Simulation summary

| Compound | Symmetry | Functional | Result |
|---|---|---|---|
| CsBeCrS3 | Cmcm | r2SCAN | largest spin moment within a sphere 2.80 μB; mean spin splitting in the top 1 eV of filled states 0.014 eV; mean spin splitting in the bottom 1 eV of empty states 0.003 eV; best other order less best altermagnet 0.0 meV per magnetic atom |
| Mn6SbO12 | R-3, rhombohedral | r2SCAN+U | volume 10.5 Å³ per atom |
| IrNa2Cs2O4 | C2/m, monoclinic | r2SCAN | shear modulus 16.0 GPa; Young's modulus 43.3 GPa; Poisson ratio 0.35; density 5.73 g/cm³; hydrostatic bulk modulus 48.1 GPa; universal anisotropy index 4.9 |
| VFr2Cl5 | P4/mmm, tetragonal | r2SCAN+U+rVV10 | electron effective mass 27.00 electron masses |
| EuNaCs2F6 | Fm-3m, cubic | HSE06 | calculated least direct gap 5.24 eV |
| In2Zn4Ba3 | C2/m, monoclinic | r2SCAN | plasma frequency 2.51 eV; rms Fermi velocity 3.12 ×10⁵ m/s; resistivity times mean free path 27.2 ×10⁻¹⁶ Ω m²; lowest plasma frequency 1.75 eV; highest plasma frequency 3.10 eV; resistivity times mean free path along best axis 18.9 ×10⁻¹⁶ Ω m² |
| Be | P63/mmc, hexagonal | r2SCAN | mean Bader basin volume (Be) 3.1 Å³ |
| BiGdF6 | Amm2, orthorhombic | r2SCAN | sizes of spin moments (with spin-orbit coupling, Gd) 6.86 μB; net spin moment (with spin-orbit coupling) 6.97 μB per formula unit |